Calculated properties

compound & case & theory & result \\
\hline
aqueous species WO$_2$(C$_4$H$_3$O$_6$)(OH)(H$_2$O)²⁻ & distorted octahedral, singlet, ligand bound by 1 alcohol O and 1 carboxyl O, protonated at alcohol O; ligand, in any protonation state: L-tartrate & B3LYP-D4/C-PCM with no outer waters & bond length from W to the ligand's alcohol O 1.958 Å; d(W–O_carboxyl) 2.186 Å; shortest bond length from W to oxo 1.742 Å; longest bond length from W to oxo 1.753 Å; W–OH bond length 1.942 Å; W–OH2 bond length 2.406 Å \\
[WO$_2$(C$_2$H$_5$O$_2$)(OH)(H$_2$O)](aq) & distorted octahedral, singlet, ligand bound by 1 alcohol O and 1 alcohol OH, protonated at coordinated alcohol O; ligand, in any protonation state: ethylene glycol & B3LYP-D4/C-PCM with no outer waters & bond length from W to the ligand's alcohol O 1.936 Å; bond length from W to the ligand's alcohol OH 2.359 Å; bond length R(W–O$_{oxo}$) 1.739 Å; W–OH bond length 1.935 Å; W–OH2 bond length 2.388 Å \\